First-principles data

At the r2SCAN+rVV10 level, melt-quenched amorphous B–N (73 at.% B and 27 at.% N, 2.450 g/cc) (remark: a learned potential made the glass; this method failed its lab check; its conductivities tend to be low) shows a κ_AF(600 K) of 2.43 W/(m·K). According to r2SCAN+rVV10, melt-quenched amorphous AlSrHfOx (Al:Sr:Hf = 58:22:20) (remark: a learned potential made the glass; this method failed its lab check; its conductivities tend to be low) has a κ_AF(600 K) of 0.963 W/(m·K). According to r2SCAN+rVV10, melt-quenched amorphous B0.4C0.24N0.36:H (50 at.% H, 2.376 g/cc) (remark: a learned potential made the glass; the glass is under strong stress; this method failed its lab check; its conductivities tend to be low) has a κ_AF(100 K) of 0.437 W/(m·K), a κ_AF(150 K) of 0.763 W/(m·K), a κ_AF(200 K) of 1.05 W/(m·K), a κ_AF(250 K) of 1.29 W/(m·K), a κ_AF(400 K) of 1.81 W/(m·K) and a κ_AF(500 K) of 2.03 W/(m·K). At the r2SCAN+rVV10 level, melt-quenched amorphous Si:H (12 at.% H, 2.258 g/cc) (remark: a learned potential made the glass; this method failed its lab check; its conductivities tend to be low) shows a κ_AF(600 K) of 0.738 W/(m·K). At the r2SCAN+rVV10 level, melt-quenched amorphous In–Ge–Si–Se (12 at.% In, 31 at.% Ge, 13 at.% Si and 44 at.% Se) (remark: a learned potential made the glass; this method failed its lab check; its conductivities tend to be low) shows a κ_AF(600 K) of 0.209 W/(m·K). According to r2SCAN+rVV10, melt-quenched amorphous Ge–Te–Se (17 at.% Ge, 64 at.% Te and 19 at.% Se) (remark: a learned potential made the glass; this method failed its lab check; its conductivities tend to be low) has a κ_AF(600 K) of 0.124 W/(m·K). According to r2SCAN+rVV10, melt-quenched amorphous In–Ge–Te–Se (14 at.% In, 29 at.% Ge, 17 at.% Te and 40 at.% Se) (remark: a learned potential made the glass; this method failed its lab check; its conductivities tend to be low) has a κ_AF(100 K) of 0.153 W/(m·K), a κ_AF(150 K) of 0.163 W/(m·K), a κ_AF(200 K) of 0.167 W/(m·K), a κ_AF(250 K) of 0.169 W/(m·K), a κ_AF(400 K) of 0.171 W/(m·K) and a κ_AF(500 K) of 0.172 W/(m·K). At the r2SCAN+rVV10 level, amorphous Zn74Ge26 oxide (remark: a learned potential made the glass; this method failed its lab check; its conductivities tend to be low) shows a κ_AF(600 K) of 0.789 W/(m·K). According to r2SCAN+rVV10, melt-quenched amorphous TaBiZnTiOx (Ta:Bi:Zn:Ti = 58:25:9:8) (remark: a learned potential made the glass; this method failed its lab check; its conductivities tend to be low) has a κ_AF(600 K) of 0.721 W/(m·K). According to r2SCAN+rVV10, melt-quenched amorphous Al-Si-O-N (cation ratio Al:Si = 77:23, N/(N+O) = 0.5) (remark: a learned potential made the glass; this method failed its lab check; its conductivities tend to be low) has a κ_AF(100 K) of 0.538 W/(m·K), a κ_AF(150 K) of 0.871 W/(m·K), a κ_AF(200 K) of 1.13 W/(m·K), a κ_AF(250 K) of 1.32 W/(m·K), a κ_AF(400 K) of 1.64 W/(m·K) and a κ_AF(500 K) of 1.75 W/(m·K). According to r2SCAN+rVV10, melt-quenched amorphous As–Sb–Te (29 at.% As, 20 at.% Sb and 51 at.% Te) (remark: a learned potential made the glass; this method failed its lab check; its conductivities tend to be low) has a κ_AF(600 K) of 0.140 W/(m·K). At the r2SCAN+rVV10 level, melt-quenched amorphous B0.688N0.312:H (7 at.% H, 3.092 g/cc) (remark: a learned potential made the glass; the glass is under strong stress; this method failed its lab check; its conductivities tend to be low) shows a κ_AF(600 K) of 3.28 W/(m·K). According to r2SCAN+rVV10, melt-quenched amorphous HfO (atomic ratio Hf:O = 33.3:66.7) (remark: a learned potential made the glass; this method failed its lab check; its conductivities tend to be low) has a κ_AF(600 K) of 1.02 W/(m·K). According to r2SCAN+rVV10, melt-quenched amorphous Ga–Ge–Se (12 at.% Ga, 25 at.% Ge and 63 at.% Se) (remark: a learned potential made the glass; this method failed its lab check; its conductivities tend to be low) has a κ_AF(600 K) of 0.187 W/(m·K). At the r2SCAN+rVV10 level, melt-quenched amorphous GaInZnAlOx (Ga:In:Zn:Al = 67:18:9:6) (remark: a learned potential made the glass; this method failed its lab check; its conductivities tend to be low) shows a κ_AF(600 K) of 0.948 W/(m·K). According to r2SCAN+rVV10, melt-quenched amorphous As–Sb–P–S (50 at.% As, 9 at.% Sb, 9 at.% P and 32 at.% S) (remark: a learned potential made the glass; this method failed its lab check; its conductivities tend to be low) has a κ_AF(100 K) of 0.145 W/(m·K), a κ_AF(150 K) of 0.156 W/(m·K), a κ_AF(200 K) of 0.160 W/(m·K), a κ_AF(250 K) of 0.163 W/(m·K), a κ_AF(400 K) of 0.166 W/(m·K) and a κ_AF(500 K) of 0.167 W/(m·K). At the r2SCAN+rVV10 level, amorphous Hf70Lu30 oxynitride with 50% N (remark: a learned potential made the glass; this method failed its lab check; its conductivities tend to be low) shows a κ_AF(600 K) of 0.906 W/(m·K). According to r2SCAN+rVV10, amorphous Sn64Ga20Si16 oxide (remark: a learned potential made the glass; this method failed its lab check; its conductivities tend to be low) has a κ_AF(600 K) of 0.840 W/(m·K). According to r2SCAN+rVV10, amorphous Si91Al9 oxynitride with 73% N (remark: a learned potential made the glass; this method failed its lab check; its conductivities tend to be low) has a κ_AF(100 K) of 0.493 W/(m·K), a κ_AF(150 K) of 0.799 W/(m·K), a κ_AF(200 K) of 1.04 W/(m·K), a κ_AF(250 K) of 1.22 W/(m·K), a κ_AF(400 K) of 1.53 W/(m·K) and a κ_AF(500 K) of 1.65 W/(m·K). At the r2SCAN+rVV10 level, melt-quenched amorphous TaSiOx (Ta:Si = 67:33) (remark: a learned potential made the glass; this method failed its lab check; its conductivities tend to be low) shows a κ_AF(600 K) of 0.729 W/(m·K). According to r2SCAN+rVV10, melt-quenched amorphous TaTiOx (Ta:Ti = 73:27) (remark: a learned potential made the glass; this method failed its lab check; its conductivities tend to be low) has a κ_AF(100 K) of 0.383 W/(m·K), a κ_AF(150 K) of 0.526 W/(m·K), a κ_AF(200 K) of 0.629 W/(m·K), a κ_AF(250 K) of 0.705 W/(m·K), a κ_AF(400 K) of 0.838 W/(m·K) and a κ_AF(500 K) of 0.882 W/(m·K). At the r2SCAN+rVV10 level, amorphous Ge47Ag17Te31Se5 (remark: a learned potential made the glass; this method failed its lab check; its conductivities tend to be low) shows a κ_AF(600 K) of 0.200 W/(m·K). At the r2SCAN+rVV10 level, melt-quenched amorphous In–Sb–Te (19 at.% In, 49 at.% Sb and 32 at.% Te) (remark: a learned potential made the glass; this method failed its lab check; its conductivities tend to be low) shows a κ_AF(100 K) of 0.159 W/(m·K), a κ_AF(150 K) of 0.166 W/(m·K), a κ_AF(200 K) of 0.168 W/(m·K), a κ_AF(250 K) of 0.169 W/(m·K), a κ_AF(400 K) of 0.170 W/(m·K) and a κ_AF(500 K) of 0.171 W/(m·K). According to r2SCAN+rVV10, amorphous Si81Zr19 oxynitride with 65% N (remark: a learned potential made the glass; this method failed its lab check; its conductivities tend to be low) has a κ_AF(600 K) of 1.27 W/(m·K).